LaYS3 (space group P21/m), (100) surface, 15.6 Å film / PBEsol / ionization potential (IP): 5.51 eV
Al2GaCuRh2Hf3 (space group Cm), Sn incorporated on the Al sublattice, sublattice concentration 1/6 / HSE06 (remark: doubtful: it includes the strain energy of another functional's geometry) / substitution energy E_sub: 0.46 eV
TaTi2Si2(100) (space group P4/mbm), d_slab = 10.0 Å / AM05 / theoretical Eg: 0.00 eV
Rh3FeSc4 (space group I4/mmm) / PBEsol / density of states N(E) averaged over approximately EF ± 0.2 eV: 0.373 states/eV per atom / G_Hill: 67.23 GPa / Hill-averaged Young's modulus: 175.3 GPa / elastic stiffness coefficient c11: 234.5 GPa / elastic stiffness coefficient c12: 116.7 GPa / elastic stiffness coefficient c13: 93.37 GPa
RuWTi2(110) (space group P4/mmm), d_slab = 6.5 Å / r2SCAN+SOC / density of states N(E) averaged over approximately EF ± 0.2 eV: 1.346 states/eV per atom
Y2Ni2Sn, (100) film, about 7 Å thick (on the ordered crystal's own axes), with Ir for the outermost Ni / r²SCAN (remark: doubtful) / density of states N(E) averaged over approximately EF ± 0.2 eV: 0.656 states/eV per atom
Fe5CoPt2 (space group I4/mmm), neutral Fe-on-Pt antisite, 32-atom cell, from the pure elements / PET-OMat-S (machine-learned potential) / formation enthalpy: 1.02 eV
Al5Ni4Co (space group C2/m) / r2SCAN+rVV10 / V/N: 11.6 Å3/atom
Mn2Fe3VGe2N2 (space group Fmm2) / PBEsol (remark: doubtful) / magnetic moment: 0.04 μB per atom
Cs2SnHgBr6 (space group Fm-3m), neutral Sn interstitial, 40-atom cell, from the pure elements / PBEsol (remark: doubtful) / formation enthalpy: 1.56 eV
MgCa3O4 (space group Pmmm), Zn incorporated on the Mg sublattice, sublattice concentration 1/4 / r2SCAN+D3(BJ) / substitution energy E_sub: 2.68 eV
SnSi4C5 (space group R3m), P substituting for Si (site 1 of 4), 25% P / r²SCAN / unit cell dimension a: 3.189 Å / unit-cell parameter c: 38.59 Å / ⟨dNN⟩ (dopant site, 4-fold coordination): 1.887 Å / volumetric strain based on volume per atom: -0.727 %
Ga2Ti2Hf(100) (space group P4/mbm), d_slab = 7.2 Å / r2SCAN+SOC / density of states N(E) averaged over approximately EF ± 0.2 eV: 1.125 states/eV per atom
Zn2BeSSe2(100) (space group Imm2), d_slab = 7.6 Å / r²SCAN / surface energy σ: 0.42 J m-2
Cu4La2MgSi3 (space group P-4m2), In incorporated on the Mg sublattice, sublattice concentration 1/4 / HISS / density of states N(E) averaged over approximately EF ± 0.4 eV: 0.290 states/eV per atom
Al4Mg8Ca (space group C2/m) / LAK / density of states N(E) averaged over approximately EF ± 0.4 eV: 0.360 states/eV per atom
CoRuMo2Ta4 (space group R-3m), W incorporated on the Mo sublattice, sublattice concentration 1/8 / HSE06 / substitution energy E_sub: 0.37 eV
SnInCu(100) (space group P4/nmm), d_slab = 6.7 Å / r²SCAN / workfunction: 4.34 eV
ordered FrBr0.4I0.6 (space group C2/m) / PBEsol / V/N: 54.8 Å3/atom
VHfSe3Te (space group Cm), 2D sheet, layer number N = 1 / r2SCAN+D3(BJ) / density of states N(E) averaged over approximately EF ± 0.2 eV: 0.343 states/eV per atom / spin polarization P close to the Fermi level: 65.45 % / largest atomic spin magnetic moment: 1.606 Bohr magnetons
ordered BeHg0.5Zn0.5S2 (space group Cm) / PBEsol / V/N: 17.9 Å3/atom
Mg2CdO3 (space group Cc), (010) surface, 5.0 Å film / HSE06 / theoretical smallest valence-to-conduction band gap at the same k-point: 3.337 eV
Pt14HfMg (space group P4/mmm), neutral missing Pt atom (site 1 of 5), 32 atoms per supercell / r²SCAN / density of states N(E) averaged over approximately EF ± 0.4 eV: 0.998 states/eV per atom
ScIn2S4 (space group Imma), neutral S vacancy (next to 2 In and 2 Sc), 28-atom cell, from the pure elements / r²SCAN / formation enthalpy: 1.94 eV
CoPt4Ni2Cu (space group P4mm) / PBEsol / density of states N(E) averaged over approximately EF ± 0.4 eV: 1.210 states/eV per atom / spin polarization P close to the Fermi level: -35.27 % / largest atomic spin magnetic moment: 1.951 Bohr magnetons
1T-vanadium(IV) sulfide, Ga incorporated on the vanadium sublattice, sublattice concentration 1/9 / HSE06+D3(BJ) (remark: doubtful: the cell isn't fully relaxed) / density of states N(E) averaged over approximately EF ± 0.4 eV: 0.251 states/eV per atom / spin polarization P close to the Fermi level: 83.84 % / total spin moment per cell: 7.012 Bohr magnetons / largest atomic spin magnetic moment: 1.379 Bohr magnetons
Cu2HfSc3 (space group P4mm) / HSE06 / magnetic moment: 0.21 μB per atom
Pd3Fr2Te4(110) (space group Fmmm), d_slab = 6.0 Å / HSE06 / ionization potential (IP): 3.53 eV
Al6Ni3Co2Ru (space group Pmm2) / PBEsol+DMFT / maximum PM-phase persistent d-shell moment: 0.295 Bohr magnetons / max. instantaneous d moment: 1.343 Bohr magnetons
Sn2CdPbSe4 (space group Pmmm), neutral Pb-on-Se antisite (next to 2 Cd and 4 Sn), 32 atoms per supercell / r²SCAN / theoretical gap between the highest occupied and lowest unoccupied levels: 0.000 eV
Mg3S2Se(010) (space group Cc), d_slab = 6.1 Å / r²SCAN / surface energy σ: 0.63 J m-2
AuPdCa2, (010) surface slab, ≈9-Å-thick layer with the outermost Au substituted by Pt, indices in the ordered crystal's lattice basis / HSE06 / workfunction: 3.01 eV